First-principles data

compound & space group & functional & remark & result \\
\hline
Ag$_{2}$HgGeSe$_{2}$S$_{2}$ & C2, no. 5 & r²SCAN+rVV10 & - & mean Bader basin volume (Ag) 21.9 Å³; mean Bader basin volume (Hg) 25.4 Å³; mean Bader basin volume (Ge) 14.6 Å³; mean Bader basin volume (Se) 29.0 Å³; mean Bader basin volume (S) 25.2 Å³ \\
MgIrPdZn & Pmmm, no. 47 & DFT (r2SCAN) & metallic, and in good metals electrons carry most of the heat & bulk over shear modulus 2.19; longitudinal sound speed 4.81 km/s; transverse sound speed 2.56 km/s; mean sound speed 2.86 km/s; Debye temperature 352 K; minimum lattice thermal conductivity 0.94 W/(m K) \\
Ca$_{2}$Pt$_{2}$Al & Immm, no. 71 & DFT (r2SCAN) & - & nearest neighbours (Pt–Al) 2.52 Å; nearest neighbours (Ca–Pt) 3.06 Å \\
Y$_{6}$Ge$_{2}$PS$_{3}$ & C2/m, no. 12 & DFT (r2SCAN) & - & unscreened plasma energy of free electrons 3.29 eV; least unscreened plasma energy over polarisations 3.15 eV; lowest plasmon 16.52 eV; sunlight absorbed by an opaque piece 63 %; daylight through a 10 nm film 47 %; width of hyperbolic range 0.00 eV \\
PdPtAuSn & F-43m & DFT (r2SCAN) & - & states at Fermi level with spin-orbit coupling 0.38 per eV per atom \\
LaAg3S3 & R-3 & DFT (r2SCAN) & - & elastic constant (C11) 90.1 GPa; elastic constant (C12) 45.6 GPa; elastic constant (C13) 41.5 GPa; elastic constant (C33) 90.8 GPa; elastic constant (C44) 20.2 GPa; elastic constant (C14) 0.3 GPa \\
BaIr2PdGa4 & R-3m & DFT (r2SCAN) & - & resistivity times mean free path along worst axis 61.5 ×10⁻¹⁶ Ω m² \\
SrTeF$_{6}$ & C2/m, no. 12 & DFT (r2SCAN) & - & r2SCAN gap without the coupling 4.01 eV \\
C$_{8}$H$_{6}$S$_{2}$ & P2$_{1}$/c, no. 14 & r²SCAN + spin-orbit coupling & - & valence spin splitting 0.00 meV; valence spin splitting coefficient α 0.00 eV Å; conduction spin splitting 0.00 meV; conduction spin splitting coefficient α 0.00 eV Å \\
SrAg$_{2}$Au & R3m, no. 160 & DFT (r2SCAN) & - & permittivity at 633 nm (ε1) -10; permittivity at 633 nm (ε2) 7.4 \\
Ta$_{5}$Nb$_{2}$Fe & Pbam, no. 55 & DFT (r2SCAN) & - & site moments (Nb) -0.20 μB; site moments (Fe) 1.85 μB \\
C$_{28}$H$_{26}$CuN$_{4}$O$_{10}$ & P$\bar{1}$, no. 2 & r²SCAN+rVV10 & - & volume 9.7 Å³ per atom \\
Hg2SiS4 & I-42m & r²SCAN + spin-orbit coupling & - & valence spin splitting 19 meV; valence spin splitting coefficient α 0.23 eV Å; conduction spin splitting 0.00 meV; conduction spin splitting coefficient α 0.12 eV Å \\
V$_{5}$GaSi$_{2}$ & I4/mcm, no. 140 & DFT (r2SCAN) & - & absorption of a small sphere in water (400 to 700 nm) 13 μm²/μm³; absorption of a small sphere in water (700 to 1350 nm) 4.8 μm²/μm³ \\
Tl$_{2}$PaBr$_{6}$ & P2$_{1}$/c, no. 14 & r²SCAN+rVV10 & - & energy of formation -1.40 eV per atom \\
CaCoSi2O6 & C2/c & hybrid DFT (HSE06) & - & computed band gap 4.75 eV \\